r2SCAN+rVV10 gives Tl4Os3TaO12 (C2, No. 5) a mass density of 10.32 g/cm3, an energy relative to competing phases of 19 meV atom⁻¹ and an atomization energy per atom of 5.32 eV per atom. r²SCAN gives CuScO (P-3) a mass density of 5.28 g/cm3, an energy relative to competing phases of 141 meV atom⁻¹, an atomization energy per atom of 5.69 eV per atom and a density of states at the Fermi level of 0.23 per eV per atom. r2SCAN+rVV10 gives Cd4SnAs4 (P-43m, No. 215) a mass density of 6.00 g/cm3, an energy relative to competing phases of 151 meV atom⁻¹, an atomization energy per atom of 2.35 eV per atom and a density of states at the Fermi level of 0.28 per eV per atom. rev-vdW-DF2 gives hexagonal Ge2Sb2Te5 (P-3m1) a mass density of 6.17 g/cm3, an energy relative to competing phases of 22 meV atom⁻¹ and a density of states at the Fermi level of 0.02 per eV per atom. In the lab, it shows a density of 6.441 g/cm³ (trigonal, X-ray density).